formula & symmetry & system & functional & remark & result \\
\hline
Hg4S3Se & Pm & - & DFT (PBEsol) & - & mean distance between the mercury site and the 4 closest atoms 2.579 angstrom \\
ordered MoSe0.5Te1.5 & P3m1 & +2.4% biaxial strain in the (0001) plane & rev-vdW-DF2 & doubtful: the gap is so narrow that the bands may be inverted & hole eff. mass (directional harmonic avg.) 1.192 m₀ \\